DFT results

CdI2-type SiS2 (P-3m1) | HSE06+D3(BJ) (remark: doubtful: it includes the strain energy of another functional's geometry) | relative energy vs. the I4/mcm polymorph: 18.78 meV/atom